Computed values

| Compound | Symmetry | System | Method | Remark | Highest Γ-point phonon frequency [cm⁻¹] |
|---|---|---|---|---|---|
| orthorhombic RuRhPtAl3 | Amm2, #38 | (001) in-plane biaxial strain of -3% | GGA-PBEsol | without LO-TO splitting | 397 |
| hexagonal TaB2 | - | - | HSEsol | without LO-TO splitting | 811 |
| TaPd | P4/nmm | +3% biaxial strain in the (001) plane | vdW-DF3-opt1 | without LO-TO splitting | 181 |
| monoclinic C6N4 | P21/c, #14 | at 2 GPa | HSE06+D3(BJ) | without LO-TO splitting | 2402 |